Computed values

optB88-vdW//rev-vdW-DF2 predicts that the CH3 adsorbate on ruthenium (0001) with ethylbenzene preadsorbed at an areal density of 1.3 nm⁻² (1.59 nm² cell, PhEt: ethylbenzene) (remark: the same calculation in rev-vdW-DF2 missed its lab check on clean surfaces; the clean surface's cell may differ in width) has a change in adsorption energy from the clean surface (positive if weaker) of 0.16 eV. rev-vdW-DF2 gives acac adsorbed on Al-terminated θ-CuAl2(001) precovered with 10.9 O per nm² (1.83 nm² cell, acac: acetylacetonate) (remark: this method missed its lab check on clean surfaces; the surface itself rearranges; the layer rearranges into a higher form than its reference, and a lower one may exist; an adsorbed state may be short-lived; the layer has a lower arrangement that the search missed; the clean surface's cell may differ in width) a change in adsorption energy from the clean surface (positive if weaker) of -0.16 eV.